Simulation summary

Calculations on BaAg2Ga3 (P6/mmm) with DFT (PBEsol) (remark: without LO-TO splitting) yield a maximum zone-center phonon frequency (no LO-TO splitting) of 185 1/cm.
Calculations on ordered MgSe0.4Te0.6 (I-4m2) (uniaxial [001] strain of +1.6%, laterally clamped) with DFT (r2SCAN) yield a mean nearest-neighbour (NN) spacing of 2.708 Å, a shortest Se–neighbor distance in the first coordination shell of 2.620 Å and a longest Se–neighbour distance in the first coordination sphere of 2.628 Å.
With PET-OMat-S (machine-learned potential), we obtain for Co4AlIn2Ge (Pmmm) a vt (polycrystal) of 2.478 km s⁻¹ and a Debye temperature from elastic constants of 345.5 K.
Calculations on Hf2CrPd (Fm-3m) with PET-OMat-S (machine-learned potential) yield an isotropic aggregate VP of 4.153 km s⁻¹, a vt (polycrystal) of 1.949 km s⁻¹ and a Debye temperature from elastic constants of 253.1 K.
Calculations on Ta4CuAgAl6 (C2/m) with DFT (PBEsol) yield a DOS within ~0.4 eV of EF of 0.425 states/eV per atom, a shear modulus (VRH average) of 79.76 GPa, a Hill-averaged Young's modulus of 204.0 GPa, a ν (Hill average) of 0.279, an isotropic aggregate VP of 5.282 km s⁻¹ and a vt (polycrystal) of 2.925 km s⁻¹.
Calculations on Mg5PdSn (P4/mmm) with PET-MAD-S 1.6 (machine-learned potential) yield an elastic tensor component C44 of 38.40 GPa, a ν (Hill average) of 0.257, an isotropic aggregate VP of 4.829 km s⁻¹, a vt (polycrystal) of 2.761 km s⁻¹ and a Debye temperature from elastic constants of 330.7 K.
Calculations on CdZnTe2 (Pmc21) (+4.5% shear strain between [100] and [001]) with DFT (r2SCAN) yield an elastic strain energy of 3.026 meV atom⁻¹ and a τ of 0.677 GPa.
With CHGNet 0.3.0 (machine-learned potential), we obtain for ordered CdS0.5Se0.5 (I41/amd) ((001)-plane biaxial strain: -0.75%) (remark: without LO-TO splitting) a maximum zone-center phonon frequency (no LO-TO splitting) of 146 1/cm.
Calculations on HfRu2In (Immm) with hybrid DFT (HSE06) yield a DOS within ~0.4 eV of EF of 0.651 states/eV per atom.
Calculations on SnCdTe2 (P3m1) (+3% biaxial (0001) strain at constant perpendicular cell length) with rVV10 yield an elastic strain energy of 12.97 meV atom⁻¹ and an average in-plane stress (tensile positive) of 1.737 GPa.
Calculations on TaNbMo3 (R3m) with OFR2 yield an average volume per atom of 16.3 Å^3/atom.
Calculations on AuLaO2 (R-3m) with hybrid DFT (HSE06) yield a computed direct gap Eg,dir of 3.874 eV.
Calculations on TiSn3Se8 (P2/m) (uniaxial [100] strain of +3.6%, laterally clamped) with rev-vdW-DF2 yield a DOS within ~0.4 eV of EF of 0.351 states/eV per atom, an elastic strain energy of 9.513 meV atom⁻¹ and a uniaxial tensile stress (negative in compression) of 3.153 GPa.
With DFT (PBEsol), we obtain for Ir5Pt3 (P4/mmm) (in the unit cell of Ir5Rh3) (remark: without LO-TO splitting) a maximum zone-center phonon frequency (no LO-TO splitting) of 222 1/cm.
Calculations on Cd2Ge2PAs3 (C2) with DFT (r2SCAN) (remark: without LO-TO splitting) yield a maximum zone-center phonon frequency (no LO-TO splitting) of 354 1/cm.
Calculations on SrFe2O6 (P-31m) with TPSS (remark: not the ground state) yield a computed energy band gap of 0.33 eV.